DFT results

monoclinic Zr₂ScCa₃As₆ (C2/m); r2SCAN; CIE 1976 lightness: 70; colour parameter a*: -2; b* coordinate in CIELAB colour space: 18; colour coordinate C* (CIELAB): 18
tetragonal RuWV₂ (P4/mmm); r2SCAN; CIE 1976 lightness: 83; colour parameter a*: 0.00; b* coordinate in CIELAB colour space: 2; colour coordinate C* (CIELAB): 2
orthorhombic ZnCuCa (Pmma); r2SCAN; CIE 1976 lightness: 85; colour parameter a*: -1; b* coordinate in CIELAB colour space: 2; colour coordinate C* (CIELAB): 2
ZrInAl2 (P4/mmm); r2SCAN; CIE 1976 lightness: 74; colour parameter a*: -2; b* coordinate in CIELAB colour space: -5; colour coordinate C* (CIELAB): 5